Computed values

crystal & symmetry & case & functional & ionization potential [eV] \\
\hline
silver copper bromide (AgCuBr$_2$) & P3m1, #156 & (11$\bar{2}$0) slab, 4.2 Å film & DFT-LDA & 5.00 \\